Calculated properties

Within HSE, orthorhombic PbSnO2 [Pbcm] (2 + 2 superlattice) is found to have a theoretical energy gap of 2.1 eV. rhombohedral In2Ru4WTa [R-3m] (1 + 1 superlattice) was studied in HSE12s, where its density of states N(E) averaged over approximately EF ± 0.4 eV equals 0.738 states/eV per atom. Within r²SCAN, tetragonal SnNiN2 [I-42d] is found to have an average volume per atom of 13 A^3/atom. orthorhombic Pt3Rb2Se2S2 [Cmmm] (2 + 2 superlattice) was studied in GGA-PBEsol, where its CBM effective mass equals 0.76 m_e.